Simulation summary

At the rev-vdW-DF2//r2SCAN+rVV10 level, the etch step XeF2(g) → 2 F (each on 1 Si) + Xe (near the surface, with no covalent bond to it) (XeF2 breaking its Xe-F bond) on bare Si(100), with buckled dimers (p(2×2)) (1.18 nm² cell) (remark: not checked against measurements) shows an energy change on forming the product from the separated reactants of -7.58 eV.
According to DD-RSH-CAM, substitutional Ta on the Al site (TaAl) in Al7BN8 (space group Cm) (an ordered alloy, on the 4b site with 4 N neighbours at a mean 1.90 Å) (remark: spin-orbit coupling matters here, and is left out; less sure for a partly filled d or f shell; the carriers may be the host's own; a charge may not be stable) has a (-/3-) CTL above the VBM of 5.49 eV and a (-/3-) CTL below the CBM of 0.42 eV.
According to r2SCAN on r2SCAN+rVV10 geometries, the reaction P=O + H2O → P(OH)-OH of one molecule with one P=O bond in borophosphosilicate glass with three B and two P to 14 Si (modelled as Si28B6P4O75) (lowest found in a search over such bonds) (remark: barely checked against measurements; the glass is a bond-switching model; probably about 0.2 eV too low, to judge by coupled cluster on molecules; a higher saddle may lie on the way) has an energy of the activated complex relative to the free gas and the bare glass of 0.55 eV.
At the r2SCAN+rVV10 level, Al in place of Hf paired with a vacancy of O at the 180° domain wall on (100) in polar orthorhombic (Pca21) Hf0.5Zr0.5O2 (with the tetragonal pattern kept and the polar layers in register, cations ordered in planes that alternate along c, charge +1, defect at (0, 0, 0) and (0.25, -0.25, -0.25) of the non-polar parent's cell, 3-fold O site, one defect per 51 Å² of wall, wall moving with oxygen staying in its cation tetrahedron) (remark: not checked against measurements; the wall slides freely from some places; the fixed cell favours places midway through a step; depends on the cell's width; uncorrected for its images' field, which can attract the wall) shows an E_a for domain-wall motion past the defect (overall, easy direction) of 0.751 eV and an overall barrier to wall passage through the defect, higher-barrier direction of 1.185 eV.
According to RPBE + a Boltzmann size-effect model, δ-AuSn (space group P63/mmc) (averaged over orientations, single crystal with fully diffuse surfaces) (remark: not checked against measurements; its bulk resistivity comes from a calculation that missed its lab check) has a film resistivity ρ at t = 5 nm, T = 295 K of 24.5 μΩ-cm, a film resistivity ρ at t = 10 nm, T = 295 K of 19.0 μΩ-cm, a film resistivity ρ at t = 20 nm, T = 295 K of 16.1 μΩ-cm and a film resistivity ρ at t = 50 nm, T = 295 K of 14.4 μΩ-cm.
At the DFT-r2SCAN level, the Rh interstitial (Rh_i) in baddeleyite-type HfO2 (net spin 0 μB at charge +1 and 1 μB at charge 0) (remark: one charge is never the lowest (negative U)) shows a ΔQ (+1/0) of 5.21 amu^½ Å and a peak atomic displacement for the +1/0 charge-state pair of 0.42 angstrom.
At the PBE0-D3(BJ) level, the gas-phase reaction AlMe2Cl + H2O → AlMeCl(OH) + CH4 (remark: not checked against measurements; the reactants first form a complex; the barrier from the reactants' complex may be much higher) shows an enthalpy of activation, ΔH‡, at T = 298 K for a single step, with separated reactants as the zero of enthalpy of -21.9 kJ mol⁻¹ and a ΔS_act at 298 K, 1 bar (one step, reactants at infinite separation) of -155 J/(mol K).
At the PBEsol ΔSCF on r2SCAN+rVV10 geometries level, an O atom (in OH; bonded to H, and to Si of the surface) of reacted atomic O (turned into OH (with H from the slab, on Si)) on (0001) face of SiC (4H polytype) in which every outermost silicon atom carries one hydrogen atom (coverage 1.02 per nm²) (remark: not checked against measurements; other products may be lower) shows an O 1s XPS peak shift in binding energy, referenced to O with 2 bonded H neighbours in H2O vapour of -2.61 eV.